First-principles data

rhombohedral RbO3I in R3m, Ba incorporated on the Rb sublattice (BaRb), with 14.3% barium; PBEsol (remark: doubtful); net spin moment of the cell 0.160 μB; largest spin moment on one atom 0.003 μB
ScAl3N4 in Amm2, C substituting for N (next to 4 Al), 1 in 32; optB88-vdW; net spin moment of the cell 0.998 μB; largest spin moment on one atom 0.293 μB
tetragonal TiSrO3 in I4/mcm, Mo incorporated on the Ti sublattice (MoTi), 1/8 substitution; PBEsol (remark: doubtful); net spin moment of the cell 0.430 μB; largest spin moment on one atom 0.176 μB
trigonal HgCd2S3 in P3m1, neutral Cd-site vacancy (VCd) (site 2 of 2), simulation box of 24 atoms; r2SCAN (remark: doubtful: the moment doesn't fit the electron count, so bands are partly filled on this k-mesh); net spin moment of the cell 1.442 μB; largest spin moment on one atom 0.206 μB
orthorhombic SiO2 in P212121, Be incorporated on the Si sublattice (BeSi) (site 2 of 2), with 6.25% beryllium; MVS; net spin moment of the cell 2.001 μB; largest spin moment on one atom 0.390 μB
SnGeSi4N8 in I-4, neutral Si-on-N antisite (next to 2 Si), 28-atom cell; LDA; net spin moment of the cell 0.998 μB; largest spin moment on one atom 0.468 μB
post-perovskite MgGeO3 in Cmcm, Co substituting for Mg, 1 in 6; r2SCAN+rVV10; net spin moment of the cell 3 μB; largest spin moment on one atom 2.591 μB
bridgmanite (MgSiO3) in Pnma, Br substituting for O (4-fold site), 1 in 24; vdW-DF2; net spin moment of the cell 0.926 μB; largest spin moment on one atom 0.160 μB